First-principles data

Calculations on CuSiAsS (space group R3m) with r2SCAN yield a rms displacement at 298 K (Cu, c) of 0.108 Å, a rms displacement at 298 K (Cu, perpendicular to c) of 0.114 Å, a rms displacement at 298 K (Si, c) of 0.084 Å, a rms displacement at 298 K (Si, perpendicular to c) of 0.081 Å, a rms displacement at 298 K (As, c) of 0.080 Å and a rms displacement at 298 K (As, perpendicular to c) of 0.079 Å.
Calculations on η2-CuAl (space group #12) with r2SCAN yield a rms displacement at 298 K (Cu, a) of 0.082 Å, a rms displacement at 298 K (Cu, b) of 0.076 Å, a rms displacement at 298 K (Cu, c) of 0.080 Å, a rms displacement at 298 K (Al, a) of 0.086 Å, a rms displacement at 298 K (Al, b) of 0.081 Å and a rms displacement at 298 K (Al, c) of 0.086 Å.
Calculations on HoCoGe (space group #62) with r2SCAN yield a rms displacement at 298 K (Ho, a) of 0.074 Å, a rms displacement at 298 K (Ho, b) of 0.074 Å, a rms displacement at 298 K (Ho, c) of 0.077 Å, a rms displacement at 298 K (Co, a) of 0.084 Å, a rms displacement at 298 K (Co, b) of 0.077 Å and a rms displacement at 298 K (Co, c) of 0.080 Å.
With r2SCAN, we obtain for Rb2HgO2 (space group I4/mmm) a rms displacement at 298 K (Rb, c) of 0.138 Å, a rms displacement at 298 K (Rb, perpendicular to c) of 0.140 Å, a rms displacement at 298 K (Hg, c) of 0.124 Å, a rms displacement at 298 K (Hg, perpendicular to c) of 0.135 Å, a rms displacement at 298 K (O, c) of 0.129 Å and a rms displacement at 298 K (O, perpendicular to c) of 0.156 Å.
Calculations on BaSrMgAsP (space group #36) with r²SCAN+rVV10 yield a rms displacement at 298 K (P, a) of 0.085 Å, a rms displacement at 298 K (P, b) of 0.098 Å and a rms displacement at 298 K (P, c) of 0.117 Å.
Calculations on CuFe2InSe4 (space group #121) with r2SCAN yield a rms displacement at 298 K (Se, c) of 0.108 Å and a rms displacement at 298 K (Se, perpendicular to c) of 0.108 Å.
Calculations on Ba5Y8Zn4O21 (space group #87) with r2SCAN yield a rms displacement at 298 K (Ba, c) of 0.082 Å, a rms displacement at 298 K (Ba, perpendicular to c) of 0.085 Å, a rms displacement at 298 K (Y, c) of 0.064 Å, a rms displacement at 298 K (Y, perpendicular to c) of 0.064 Å, a rms displacement at 298 K (Zn, c) of 0.075 Å and a rms displacement at 298 K (Zn, perpendicular to c) of 0.073 Å.
Calculations on Co3In2S2 (space group R-3m) with r2SCAN yield a rms displacement at 298 K (Co, c) of 0.086 Å, a rms displacement at 298 K (Co, perpendicular to c) of 0.071 Å, a rms displacement at 298 K (In, c) of 0.127 Å, a rms displacement at 298 K (In, perpendicular to c) of 0.092 Å, a rms displacement at 298 K (S, c) of 0.071 Å and a rms displacement at 298 K (S, perpendicular to c) of 0.081 Å.
With r²SCAN+rVV10, we obtain for SrCuScTe2Se (space group Cmcm) a rms displacement at 298 K (Sc, a) of 0.094 Å, a rms displacement at 298 K (Sc, b) of 0.098 Å, a rms displacement at 298 K (Sc, c) of 0.105 Å, a rms displacement at 298 K (Te, a) of 0.093 Å, a rms displacement at 298 K (Te, b) of 0.092 Å and a rms displacement at 298 K (Te, c) of 0.094 Å.
With r²SCAN+U, we obtain for MnTiTeO6 (space group #163) a rms displacement at 298 K (Mn, c) of 0.082 Å, a rms displacement at 298 K (Mn, perpendicular to c) of 0.088 Å, a rms displacement at 298 K (Ti, c) of 0.094 Å, a rms displacement at 298 K (Ti, perpendicular to c) of 0.065 Å, a rms displacement at 298 K (Te, c) of 0.069 Å and a rms displacement at 298 K (Te, perpendicular to c) of 0.059 Å.
With r2SCAN, we obtain for Ca2PN3 (space group #64) a rms displacement at 298 K (Ca, a) of 0.082 Å, a rms displacement at 298 K (Ca, b) of 0.076 Å, a rms displacement at 298 K (Ca, c) of 0.069 Å, a rms displacement at 298 K (P, a) of 0.054 Å, a rms displacement at 298 K (P, b) of 0.058 Å and a rms displacement at 298 K (P, c) of 0.054 Å.
Calculations on Cu2Mg7O9 (space group P-1) with r2SCAN yield a rms displacement at 298 K (Cu, a) of 0.070 Å, a rms displacement at 298 K (Cu, b) of 0.064 Å, a rms displacement at 298 K (Cu, c) of 0.061 Å, a rms displacement at 298 K (Mg, a) of 0.068 Å, a rms displacement at 298 K (Mg, b) of 0.067 Å and a rms displacement at 298 K (Mg, c) of 0.064 Å.
Calculations on ScNbSi2O8 (space group I-4m2) with r2SCAN yield a rms displacement at 298 K (O, c) of 0.064 Å and a rms displacement at 298 K (O, perpendicular to c) of 0.077 Å.
Calculations on MnFeF5 (space group #15) with r²SCAN+U yield a rms displacement at 298 K (F, a) of 0.143 Å, a rms displacement at 298 K (F, b) of 0.140 Å and a rms displacement at 298 K (F, c) of 0.162 Å.
With r2SCAN, we obtain for CaRh2Ge2 (space group #139) a rms displacement at 298 K (Ca, c) of 0.096 Å, a rms displacement at 298 K (Ca, perpendicular to c) of 0.091 Å, a rms displacement at 298 K (Rh, c) of 0.078 Å, a rms displacement at 298 K (Rh, perpendicular to c) of 0.064 Å, a rms displacement at 298 K (Ge, c) of 0.076 Å and a rms displacement at 298 K (Ge, perpendicular to c) of 0.072 Å.
With r2SCAN, we obtain for ZnAsF5 (space group #15) a rms displacement at 298 K (Zn, a) of 0.139 Å, a rms displacement at 298 K (Zn, b) of 0.145 Å, a rms displacement at 298 K (Zn, c) of 0.102 Å, a rms displacement at 298 K (As, a) of 0.159 Å, a rms displacement at 298 K (As, b) of 0.106 Å and a rms displacement at 298 K (As, c) of 0.120 Å.
Calculations on NaGaCr2O8 (space group #12) with r2SCAN yield a rms displacement at 298 K (Na, a) of 0.153 Å, a rms displacement at 298 K (Na, b) of 0.156 Å, a rms displacement at 298 K (Na, c) of 0.110 Å, a rms displacement at 298 K (Ga, a) of 0.094 Å, a rms displacement at 298 K (Ga, b) of 0.076 Å and a rms displacement at 298 K (Ga, c) of 0.098 Å.
Calculations on ScTiSbO6 (space group #163) with r2SCAN yield a rms displacement at 298 K (O, c) of 0.074 Å and a rms displacement at 298 K (O, perpendicular to c) of 0.071 Å.
Calculations on Ti4N3 (space group R-3m) with r2SCAN yield a rms displacement at 298 K (Ti, c) of 0.057 Å, a rms displacement at 298 K (Ti, perpendicular to c) of 0.057 Å, a rms displacement at 298 K (N, c) of 0.060 Å and a rms displacement at 298 K (N, perpendicular to c) of 0.059 Å.
Calculations on ordered Ba0.25Sr0.75S (space group #65) with r²SCAN+rVV10 yield a rms displacement at 298 K (S, a) of 0.095 Å, a rms displacement at 298 K (S, b) of 0.096 Å and a rms displacement at 298 K (S, c) of 0.095 Å.
Calculations on CsMn4Cl9 (space group #88) with r²SCAN+U+rVV10 yield a rms displacement at 298 K (Cs, c) of 0.171 Å, a rms displacement at 298 K (Cs, perpendicular to c) of 0.170 Å, a rms displacement at 298 K (Mn, c) of 0.130 Å, a rms displacement at 298 K (Mn, perpendicular to c) of 0.133 Å, a rms displacement at 298 K (Cl, c) of 0.132 Å and a rms displacement at 298 K (Cl, perpendicular to c) of 0.135 Å.
Calculations on NbIrSi (space group Pnma) with r2SCAN yield a rms displacement at 298 K (Nb, a) of 0.054 Å, a rms displacement at 298 K (Nb, b) of 0.065 Å, a rms displacement at 298 K (Nb, c) of 0.054 Å, a rms displacement at 298 K (Ir, a) of 0.051 Å, a rms displacement at 298 K (Ir, b) of 0.052 Å and a rms displacement at 298 K (Ir, c) of 0.054 Å.
Calculations on RbGa3(SeO3)2F6 (space group #186) with r2SCAN yield a rms displacement at 298 K (O, c) of 0.104 Å, a rms displacement at 298 K (O, perpendicular to c) of 0.124 Å, a rms displacement at 298 K (F, c) of 0.136 Å and a rms displacement at 298 K (F, perpendicular to c) of 0.109 Å.
Calculations on CaPO3 (space group P21/c) with r2SCAN yield a rms displacement at 298 K (O, a) of 0.100 Å, a rms displacement at 298 K (O, b) of 0.126 Å and a rms displacement at 298 K (O, c) of 0.113 Å.